triclinic Sc5 Se5 Te1 in #2 / optB88-vdW / electronic DOS in a window of about ±0.4 eV centered on the Fermi energy 0.509 states/eV per atom
tetragonal Ni6 Pd1 Pt2 in #136, (100) surface plane, 11.5 Å thick layer / GGA-PBEsol / surface energy per unit area 2.6 J/m2